DFT results

Q: What does PET-OMat-S (machine-learned potential) give for La2Pt3Ag3 (Amm2) (+2.4% biaxial strain in the (001) plane)?
A: The E(ε) − E(0) is 8.860 meV/atom and the avg. in-plane stress (+ = tension) is 2.401 GPa.

Q: What does r2SCAN give for BaSnZrTiO6 (P4mm) ((001) biaxial strain, ε∥ = -2.25%, ε⊥ = 0)?
A: The E(ε) − E(0) is 16.32 meV/atom and the avg. in-plane stress (+ = tension) is -8.258 GPa.

Task: estimate the PET-OMat-S+D3(BJ) (machine-learned potential) result for C4H10N2S4 (P21/c) (applied [010]–[001] shear of +3%).
Answer: E(ε) − E(0) 0.714 meV/atom and shear component of the stress tensor 0.614 GPa

Task: estimate the PET-OMat-S (machine-learned potential) result for V4CrMn (P4/mmm) ((100) biaxial strain, ε∥ = +2.4%, ε⊥ = 0).
Answer: E(ε) − E(0) 19.99 meV/atom and avg. in-plane stress (+ = tension) 10.16 GPa